Computed values

At the r2SCAN level, GaMnPt (space group P$\bar{6}$2m) shows a small-sphere absorption in water over the 400–700 nm range of 16 μm²/μm³ and a small-sphere absorption in water over the 700–1350 nm range of 7.2 μm²/μm³. According to r2SCAN, V4SnC2As (space group P-6m2) has a small-sphere absorption in water over the 400–700 nm range of 14 μm²/μm³ and a small-sphere absorption in water over the 700–1350 nm range of 5.1 μm²/μm³. According to r2SCAN, HfNbCu (space group P4/nmm) has a small-sphere absorption in water over the 400–700 nm range of 11 μm²/μm³ and a small-sphere absorption in water over the 700–1350 nm range of 5.5 μm²/μm³. At the r2SCAN level, Ca$_{5}$Cu$_{4}$Mg (space group C2/m) shows a small-sphere absorption in water over the 400–700 nm range of 51 μm²/μm³ and a small-sphere absorption in water over the 700–1350 nm range of 4.3 μm²/μm³. According to r2SCAN, PuPdPt2 (space group P4/mmm) has a small-sphere absorption in water over the 400–700 nm range of 6.9 μm²/μm³ and a small-sphere absorption in water over the 700–1350 nm range of 4.1 μm²/μm³. At the r2SCAN level, Al$_{3}$Cu$_{2}$Ru (space group P4/mmm) shows a small-sphere absorption in water over the 400–700 nm range of 16 μm²/μm³ and a small-sphere absorption in water over the 700–1350 nm range of 5.4 μm²/μm³. At the r2SCAN level, AgAu$_{6}$Zn$_{4}$ (space group I$\bar{4}$2m) shows a small-sphere absorption in water over the 400–700 nm range of 14 μm²/μm³ and a small-sphere absorption in water over the 700–1350 nm range of 1.9 μm²/μm³. According to r2SCAN, Pt$_{4}$Rh$_{5}$ (space group I4/mmm) has a small-sphere absorption in water over the 400–700 nm range of 7.5 μm²/μm³ and a small-sphere absorption in water over the 700–1350 nm range of 1.5 μm²/μm³.